When cubic KRbHfCl6 in F-43m, No. 216 is calculated with GGA-PBE (remark: doubtful), the conduction-band effective mass is 1.88 mₑ.
We ran mBJ on tetragonal Pb4Zr2TiSnO12 in I4mm, No. 107 and found that its conduction-band effective mass is 0.67 mₑ.
We ran GGA-PBEsol on triclinic ZnCdHg10Te12 in P1, No. 1 and found that its conduction-band effective mass is 0.38 mₑ.
When HgZn7S8 in Pm is calculated with GLLB-SC, the conduction-band effective mass is 0.19 mₑ.
We ran GGA-PBEsol on orthorhombic ordered Ga0.4Al0.6P0.4As0.6 in Imm2, No. 44 (remark: doubtful) and found that its conduction-band effective mass is 0.36 mₑ.
We ran rev-vdW-DF2 on rhombohedral CrSiTe3 in R-3, No. 148 (remark: doubtful: the result may have an error that comes from the set-up or the analysis) and found that its conduction-band effective mass is 1.02 mₑ.
When orthorhombic ordered K0.5Na0.5LaTi2O6 in Imm2, No. 44 is calculated with RPBE (remark: doubtful), the conduction-band effective mass is 0.97 mₑ.
We ran r²SCAN on a two-dimensional (2D) nanosheet of monoclinic ordered W0.5Mo0.5S1.5Se0.5 in Cm, No. 8 (2-layer slab) (remark: doubtful) and found that its conduction-band effective mass is 0.80 mₑ.
When trigonal Cs3Bi2AsF18 in P-3, No. 147 is calculated with LDA, the conduction-band effective mass is 1.24 mₑ.
We ran LDA on a sheet of BN in P-6m2 (3 layers) and found that its conduction-band effective mass is 0.51 mₑ.
When monoclinic ScInAl2O6 in Cm, No. 8 is calculated with AM05, the conduction-band effective mass is 0.38 mₑ.
We ran optB88-vdW on monoclinic W3S4Se2 in Cm, No. 8 (remark: doubtful) and found that its conduction-band effective mass is 0.60 mₑ.
We ran rev-vdW-DF2 on a sheet of H4SnN2F2 in C2/m (1 layer) and found that its conduction-band effective mass is 0.48 mₑ.
We ran PBE+D3(BJ) on a sheet of Bi2Te3 in R-3m (1 layer) and found that its conduction-band effective mass is 0.09 mₑ.
We ran GLLB-SC on 1T-HfSe2 and found that its conduction-band effective mass is 0.47 mₑ.
We ran r²SCAN on monoclinic ordered Sc0.125In0.125Al0.75N in Cm, No. 8 and found that its conduction-band effective mass is 0.35 mₑ.
When monoclinic GaAl2P2As in Cm, No. 8 is calculated with GGA-PBEsol (remark: doubtful), the conduction-band effective mass is 0.33 mₑ.
We ran GGA-PBEsol on PbSi2N4 in Pm and found that its conduction-band effective mass is 0.33 mₑ.
When Zn5Se2Te3 in R3m is calculated with GGA-PBE, the conduction-band effective mass is 0.08 mₑ.
When Hf3Si3N8 in R3 is calculated with GGA-PBE, the conduction-band effective mass is 0.97 mₑ.
We ran r²SCAN on orthorhombic Li2TeO4 in Cmcm, No. 63 and found that its conduction-band effective mass is 0.57 mₑ.
When a two-dimensional (2D) nanosheet of monoclinic Sn3SSe5 in Cm, No. 8 (4-layer slab) is calculated with PBEsol+D3 (remark: doubtful), the conduction-band effective mass is 0.35 mₑ.
When monoclinic Ga4Al2P3As3 in Cm, No. 8 is calculated with GGA-PBE, the conduction-band effective mass is 0.09 mₑ.
We ran GGA-PBE on monoclinic ScAlInN3 in Cc, No. 9 and found that its conduction-band effective mass is 0.34 mₑ.
When orthorhombic Cd2ZnSeTe2 in Imm2, No. 44 is calculated with GGA-PBEsol, the conduction-band effective mass is 0.06 mₑ.
We ran PBE+D3(BJ) on cubic ordered Cs0.5K0.5B3H3 in F-43m, No. 216 and found that its conduction-band effective mass is 0.87 mₑ.
We ran PBE+D3 on a two-dimensional (2D) nanosheet of rhombohedral Sb2S3 in R-3m, No. 166 (2-layer slab) and found that its conduction-band effective mass is 0.16 mₑ.
When LiAgCl2 in Pmmn is calculated with GGA-PBE, the conduction-band effective mass is 0.40 mₑ.
We ran GGA-PBEsol on ScInN2 in C2/m and found that its conduction-band effective mass is 0.58 mₑ.
When CdCaPCl in P-6m2 is calculated with GGA-PBE, the conduction-band effective mass is 0.04 mₑ.
We ran PBE+D3(BJ) on orthorhombic V2O5 in Pmmn, No. 59 and found that its conduction-band effective mass is 2.85 mₑ.
We ran GGA-PBEsol on cubic MgCo2S4 in Fd-3m, No. 227 and found that its conduction-band effective mass is 0.62 mₑ.